Crystal, Symmetry, Case, Theory, Remark, Isotropic component of the aluminum-27 hyperfine interaction [MHz], ²⁷Al dipolar hyperfine coupling b (A∥ = a_iso + 2b) [MHz]
aluminum nitride, -, "complex formed by a Ti substitutional on Al and an O substitutional on N, charge 0, spin 1, about Cs symmetry, nucleus: Al with 4 N at 1.84 to 1.90 Å, 3.16 Å from the atom with the most spin, mean of 2 alike", r²SCAN on HSE06 geometries, the isotropic part lacks core polarization, 14.1, 0.93
theta-aluminum oxide, #12, "complex formed by a N substitutional on O and a N substitutional on O, charge +1, spin 1/2, on the O site with 3 Al at a mean 1.79 Å and the O site with 3 Al at a mean 1.79 Å, about C2h symmetry, nucleus: Al with 3 O at 1.73 to 1.76 Å and 1 N at 1.99 Å, 1.99 Å from the atom with the most spin, mean of 4 alike", DD-PBE0 on HSE06 geometries, this charge is never the stable one; the isotropic part lacks core polarization, 47.5, 7.48